r²SCAN gives the tetragonal RuGa3 (100) surface (space group P42/mnm, no. 136) (top layer half a plane of Ga, then RuGa2) a work function of 4.68 eV.
r²SCAN gives the L21 Ru2FeSn (100) surface (top layer 2 Ru, then FeSn) a work function of 4.25 eV.
r²SCAN predicts that the monoclinic Zr2Cr3Mn (001) surface (space group C2/m, no. 12) (top layer 3 Cr, then Zr) has a work function of 4.40 eV.
r²SCAN gives the orthorhombic YbCoC2 (111) surface (space group Amm2, no. 38) (top layer C, then C and Yb) a work function of 3.93 eV.
r²SCAN predicts that the MoSi2-type Zr2Pd (101) surface (top layer Pd, then Zr) has a work function of 3.98 eV.
r²SCAN predicts that the (110) surface of RhH (space group Fm-3m) (ending in half a plane of RhH over RhH) has a work function of 4.84 eV.
r²SCAN gives the tetragonal Ti2Rh (001) surface (space group I4/mmm, no. 139) (top layer Ti, then Ti) a work function of 3.54 eV.
r²SCAN gives the (010) surface of Cu3Al (space group Pmmn) (ending in CuAl over 2 Cu) a work function of 4.40 eV.
r²SCAN predicts that the chalcopyrite-type CuPN2 (101) surface (top layer half a plane of Cu, then N) has a work function of 5.58 eV.
r²SCAN predicts that the cubic Ta3Ni2Si (110) surface (space group Fd-3m, no. 227) (top layer half a plane of Ni, then 2 Ta) has a work function of 4.00 eV.
r²SCAN predicts that the (100) surface of YNi4In (space group F-43m) (ending in half a plane of Y over 2 Ni) has a work function of 3.17 eV.
Experimentally, W2C (phase not stated) has a work function of 4.58 eV (Richardson constant 190 A/cm2K2). r²SCAN predicts that the orthorhombic W2C (101) surface (space group Pnnm, no. 58) (top layer W, then C) has a work function of 4.41 eV.
r²SCAN predicts that the cubic YBi12O20 (111) surface (space group I23, no. 197) (top layer 3 O, then 3 Bi, 3 O and 3 O) has a work function of 5.44 eV.
r²SCAN predicts that the (10-11) surface of Ti8CN4 (space group R-3m) (ending in 2 N over 4 Ti) has a work function of 5.18 eV.
r²SCAN gives the monoclinic Ca4Fe9O17 (110) surface (space group C2, no. 5) (top layer 2 O, then Fe) a work function of 4.60 eV.
Experimentally, Fe3O4 (magnetite, Fd-3m) has a work function of 5.2 eV (approximate value). r²SCAN gives the (110) surface of magnetite (Fe3O4) (space group Fd-3m) (ending in Fe2O2 over FeO2) a work function of 4.41 eV.